Calculated properties

compound; space group; theory; result
tantalum ruthenium nitride TaRuN₂; Pmm2, orthorhombic; DFT-PBEsol; "DOS near EF (about ±0.2 eV) 0.409 states/eV per atom; mean Fermi speed 4.033 10⁵ m/s; isotropically averaged Drude plasma energy 4.446 eV; orientationally averaged ρλ figure of merit 11.91 10⁻¹⁶ Ω m²"
PbIn4P4Se; R3m; r2SCAN-L; calculated direct band gap 0.658 eV